{"formula": "O dangling bond (backed by one Si) with added CH3 near the interface of SiO2 on Si(001)", "case": "within non-crystalline SiO2, 4.0 Å from interface no. 1", "xc": "HISS", "remark": "one site in one model; the site was built around H, so may be tight; a lower structure may be missing; not checked against measurements", "binding energy (positive if bound) relative to a free CH3 radical (Fermi level at the VBM of Si) [eV]": 3.40, "binding energy (positive if bound) relative to a free CH3 radical (Fermi level at mid-gap of Si) [eV]": 2.70, "binding energy (positive if bound) relative to a free CH3 radical (Fermi level at the CBM of Si) [eV]": 2.00}